Calculated properties

| Crystal | Symmetry | expt. | Theory | Remark | Formation energy [eV per atom] |
|---|---|---|---|---|---|
| P2S3 | P-1 | P2S3 (phase not stated): formation enthalpy -19.2 kcal/mol, or -0.167 eV/atom (298 K) | PET-MAD-S 1.6+D3(BJ) (machine-learned potential) | - | -0.25 |
| trigonal Al2GaAs3 | P3m1 | - | PET-OMAD-S+D3(BJ) (machine-learned potential) | - | -0.33 |
| Cr2SiTe6 | P-3m1 | - | vdW-DF-cx | doubtful: it includes the strain energy of another functional's geometry | -0.07 |
| rock-salt InN | - | InN (P63mc): formation enthalpy -4.8 kcal/mol (298 K) | PBEsol | - | 0.17 |
| orthorhombic PtZrGe2 | Pmn21 | - | PBE | doubtful: it includes the strain energy of another functional's geometry | -0.56 |
| hexagonal InPtLa | P-62m | - | r2SCAN+SOC | doubtful: it includes the strain energy of another functional's geometry | -1.08 |
| In2AlAs2Sb | Imm2 | - | SevenNet-l3i5+D3(BJ) (machine-learned potential) | - | -0.17 |
| Ta3MoW2N6 | P3 | - | rVV10 | doubtful: it includes the strain energy of another functional's geometry | -0.68 |
| orthorhombic PdK2As2 | Cmcm | - | PBE | doubtful: it includes the strain energy of another functional's geometry | -0.51 |
| monoclinic ordered Sn0.2Si0.7Ge0.1 | Cm | - | MACE-MPA-0 (machine-learned potential) | - | 0.08 |
| trigonal GaInSSe | P3m1 | - | PBE+D3(BJ) | - | -0.55 |
| monoclinic ordered In0.125Ga0.875Se | Pm | - | LDA | doubtful: it includes the strain energy of another functional's geometry | -0.55 |
| W3MoS2O6 | Cm | - | PBE+D3(BJ) | - | -1.62 |
| trigonal Hg3Cd3S3Te2Se | P31m | - | PBEsol | - | -0.30 |
| monoclinic Bi4Sb2Te9 | C2/m | - | PBE+D3 | doubtful: it includes the strain energy of another functional's geometry | -0.20 |
| orthorhombic TiZrPbSnO6 | Imm2 | - | r2SCAN | doubtful: it includes the strain energy of another functional's geometry | -2.63 |